DFT results

Crystal; Space group; Functional; Result
EuP₄SrTh₂; I-4m2; r2SCAN; volume 27 Å³/atom
S₆ScTlZr; C2/c; HSE06; theoretical band gap 1.9 eV